Calculated properties

Task: estimate the r2SCAN shifted to the HSE06 gap result for HT-clinoenstatite magnesium metasilicate.
Answer: onset of direct absorption at 1 per μm 7.09 eV, calculated onset above band gap 0.51 eV, onset of direct absorption at 10 per μm 8.20 eV, direct absorption at 589 nm 0.00 per μm and efficiency of an ideal solar cell 0.5 μm thick by direct absorption 0.0 %

Task: estimate the r²SCAN result for orthorhombic CuPaSe$_3$ (No. 63).
Answer: formation energy -1.13 eV/atom

Q: What does HSE give for tetragonal Ba$_2$CrZrO$_6$ (No. 139)?
A: The calculated least direct gap is 1.79 eV.

Q: What does r²SCAN give for Ca2RhAuN (P4/mmm)?
A: The interband ε2 (3 eV) is 5.8 and the interband ε2 (5 eV) is 3.9.

Task: estimate the r2SCAN+U result for cubic YCu$_3$Ni$_4$O$_{12}$ (No. 204).
Answer: field gradient Vzz (Y) 0.00 ×10²¹ V/m², field gradient Vzz (Cu) -12.0 ×10²¹ V/m², field gradient's asymmetry (Cu) 0.28, quadrupole coupling size (Cu) 63.6 MHz, highest NQR line (Cu) 32.2 MHz and field gradient Vzz (Ni) -1.44 ×10²¹ V/m²

Task: estimate the r²SCAN result for tetragonal Y$_2$Ga$_8$Al (No. 123).
Answer: elastic constant (C11) 110 GPa, elastic constant (C12) 36.9 GPa, elastic constant (C13) 57.7 GPa, elastic constant (C33) 106 GPa, elastic constant (C44) 35.9 GPa and elastic constant (C66) 19.7 GPa

Q: What does r2SCAN+rVV10 give for triclinic C$_{14}$H$_{13}$BN$_6$ORuS (No. 2)?
A: The quadrupole coupling size (B) is 1.37 MHz, the highest NQR line (B) is 0.685 MHz, the field gradient Vzz (O) is 0.62 ×10²¹ V/m², the field gradient's asymmetry (O) is 0.62, the quadrupole coupling size (O) is 0.382 MHz and the highest NQR line (O) is 0.108 MHz.

Task: estimate the r²SCAN result for tetragonal LaIrAsO (No. 129).
Answer: unscreened plasma energy of free electrons 3.22 eV, least unscreened plasma energy over polarisations 0.70 eV, lowest plasmon 4.18 eV, interband onset 0.53 eV, width of clear window above plasmon 0.00 eV and sunlight absorbed by an opaque piece 64 %

Q: What does r²SCAN give for orthorhombic NdNiSn (No. 62)?
A: The interband ε2 (0.5 eV) is 36, the interband ε2 (0.75 eV) is 23, the interband ε2 (1 eV) is 24, the interband ε2 (1.25 eV) is 21, the interband ε2 (1.5 eV) is 17 and the interband ε2 (2 eV) is 14.

Task: estimate the r²SCAN result for tetragonal GdNbO$_4$ (gadolinium orthoniobate) (No. 88).
Answer: magnetic moment 0.00 μB/atom

Q: What does r²SCAN give for K3Ca2RhO6 (C2/m)?
A: The mean Bader charge (K) is 0.81 e, the mean Bader charge (Ca) is 1.55 e, the mean Bader charge (Rh) is 1.75 e and the mean Bader charge (O) is -1.21 e.

Task: estimate the r²SCAN result for orthorhombic MnCo$_2$ (No. 65).
Answer: magnetisation 2.30 T and spin polarisation at Fermi level 24 %

Task: estimate the r²SCAN result for Sc6Te2Se (C2/m).
Answer: elastic constant (C44) 54.5 GPa, elastic constant (C55) 41.6 GPa, elastic constant (C66) 65.5 GPa, elastic constant (C15) -8.5 GPa, elastic constant (C25) -2.2 GPa and elastic constant (C35) 8.5 GPa

Q: What does r²SCAN give for tetragonal Sr$_2$Zn$_4$In$_3$Ge (No. 115)?
A: The density is 6.13 g/cm³.

Task: estimate the r2SCAN+rVV10 result for monoclinic C$_{12}$H$_8$Br$_2$O$_2$S (No. 15).
Answer: formation energy -0.09 eV/atom

Q: What does r²SCAN give for L21 Au$_2$CuAl?
A: The mean Bader basin volume (Au) is 21.5 Å³, the mean Bader basin volume (Cu) is 11.1 Å³ and the mean Bader basin volume (Al) is 6.4 Å³.